Computed values

r²SCAN predicts that a threefold As with two Ga and one As neighbour, carrying a dangling bond, near the interface of Al<sub>2</sub>O<sub>3</sub> on As-terminated GaAs(001) (1.2 Å into the GaAs from interface 1, the upper As-terminated (001) face of GaAs against Al2O3, total charge 0, reaction: As• + HF → As-F + H) (remark: one path at one site in one model; the released atom ends up bonded, not free; an end point may not be fully relaxed; the path dips below its start; not checked against measurements) has an E<sub>FS</sub> − E<sub>IS</sub> of 1.03 eV.
HSE06 gives a regular C-C bond near the interface of SiO2 on the polar faces of 4H-SiC (model 4) (1.1 Å into the 4H-SiC from interface 1, the Si face, (0001), of 4H-SiC against SiO2, total charge 0, reaction: C-C + H2S → C-SH + H-C) (remark: one path at one site in one model; an end point may not be fully relaxed; the path dips below its end; not checked against measurements) an E<sub>FS</sub> − E<sub>IS</sub> of 1.37 eV.
r²SCAN predicts that an O vacancy near the interface of orthorhombic Hf0.5Zr0.5O2(100) on amorphous SiO2 (0.6 Å into the amorphous SiO2 from interface 1, total charge +2, reaction: H in the O vacancy + H on a nearby anion → the vacancy + H2) (remark: one path at one site in one model; the products have a lower arrangement; not checked against measurements) has an E<sub>FS</sub> − E<sub>IS</sub> of 1.60 eV.
RPBE gives intact Si–O bond near the amorphous La<sub>2</sub>O<sub>3</sub>/amorphous SiO<sub>2</sub> interface (2.7 Å into the amorphous SiO2 from interface 1, total charge 0, reaction: among the atoms of Si-O + HF, a step that breaks La-F, La-O, La-O, La-O, La-F, O-Si and O-H and forms La-O, La-O, La-O, La-O, La-H, O-H and Si-F) (remark: one path at one site in one model; may include a change elsewhere in the stack; not checked against measurements) an E<sub>FS</sub> − E<sub>IS</sub> of 0.37 eV.
r²SCAN predicts that an unsaturated Ge bond with Ge_2Si back-bonds near the SiO<sub>2</sub>/Si<sub>0.25</sub>Ge<sub>0.75</sub>(001) interface, Si<sub>0.25</sub>Ge<sub>0.75</sub> being strain-free (0.5 Å into the Si0.25Ge0.75 from interface 2, total charge 0, reaction: Ge• + H2O → Ge-OH + H) (remark: one path at one site in one model; the released atom ends up bonded, not free; an end point may not be fully relaxed; the path dips below its end; not checked against measurements) has an E<sub>FS</sub> − E<sub>IS</sub> of 1.55 eV.
RPBE gives a regular Si-Si bond near the interface of SiO2 on Si0.5Ge0.5(001) strained to Si (1.6 Å into the Si0.5Ge0.5 from interface 1, total charge 0, reaction: Si-Si + HCl → Si-Cl + H-Si) (remark: one path at one site in one model; not checked against measurements) an E<sub>FS</sub> − E<sub>IS</sub> of 0.65 eV.
HISS predicts that an O vacancy near the SiO<sub>2</sub>/strained-Si<sub>0.75</sub>Ge<sub>0.25</sub>(001) interface, strain set by Si (0.9 Å into the Si0.75Ge0.25 from interface 1, total charge 0, reaction: Si-Si + HCl → Si-Cl + H-Si) (remark: one path at one site in one model; not checked against measurements) has an E<sub>FS</sub> − E<sub>IS</sub> of -1.25 eV.
HSE06 predicts that a near-interface Ge dangling bond backed by three Ge, SiO<sub>2</sub> on Ge(001) (0.7 Å into the Ge from interface 1, total charge 0, reaction: Ge• + HCl → Ge-Cl + H) (remark: one path at one site in one model; the released atom ends up bonded, not free; an end point may not be fully relaxed; the reactants have a lower arrangement; not checked against measurements) has an E<sub>FS</sub> − E<sub>IS</sub> of -0.23 eV.
RPBE gives an interface-adjacent O vacancy for o-Hf<sub>0.5</sub>Zr<sub>0.5</sub>O<sub>2</sub>(100) on a-Al<sub>2</sub>O<sub>3</sub> (5.9 Å into the orthorhombic Hf0.5Zr0.5O2 from interface 1, total charge 0, reaction: among the atoms of the O vacancy + H2, a step that breaks Zr-H and Hf-H and forms Hf-H) (remark: one path at one site in one model; the start was held apart, and is no minimum; not checked against measurements) an E<sub>FS</sub> − E<sub>IS</sub> of -0.81 eV.
HISS predicts that an O vacancy near the interface of SiO<sub>2</sub> on polar GaN surfaces (3.0 Å into the amorphous SiO2 from interface 1, the Ga face, (0001), of GaN against SiO2, total charge 0, reaction: among the atoms of Si-Si + a free H atom, a step that breaks Ga-O and forms Si-H) (remark: one path at one site in one model; the start was held apart, and is no minimum; not checked against measurements) has an E<sub>FS</sub> − E<sub>IS</sub> of -0.70 eV.
HSE06 predicts that an As• defect bonded to one each of Al, Ga and In near the Al<sub>2</sub>O<sub>3</sub>/In<sub>0.5</sub>Ga<sub>0.5</sub>As(001) (As-terminated) interface (1.0 Å into the In0.5Ga0.5As from interface 2, the lower As-terminated (001) face of In0.5Ga0.5As against Al2O3, total charge 0, reaction: As-H + HCl → As-Cl + H2) (remark: one path at one site in one model; an end point may not be fully relaxed; the path dips below its end; not checked against measurements) has an E<sub>FS</sub> − E<sub>IS</sub> of -0.61 eV.
LC-ωPBE gives an intact Si-O bond near the interface of m-HfO<sub>2</sub>(001) on amorphous SiO<sub>2</sub> (0.6 Å into the amorphous SiO2 from interface 1, total charge 0, reaction: Si-O + a free H atom → Si• + H-O) (remark: one path at one site in one model; the bonds that change differ from those named; not checked against measurements) an E<sub>FS</sub> − E<sub>IS</sub> of 0.41 eV.